## defect complex of an oxygen vacancy and an added sulfur atom near the a-HfO2/a-InGaZn4O7 heterointerface, d_int = 0.2 Å (in a-HfO2, from interface #1)
HSE06 results
remark: one site in one model; the defect moves or rebonds away from this site; a lower structure may be missing; the passivant doesn't stay bonded at the defect; includes a wider rearrangement of the stack; an unsure charge correction; its depth differs with its charge; not checked against measurements
ΔEr of passivation with orthorhombic S8 as source (ΔEr < 0 exothermic), EF = midgap of a-InGaZn4O7: -2.36 eV
energy of the passivation reaction with H2S that releases H2 (negative = exothermic), EF at midgap of amorphous InGaZn4O7: -1.94 eV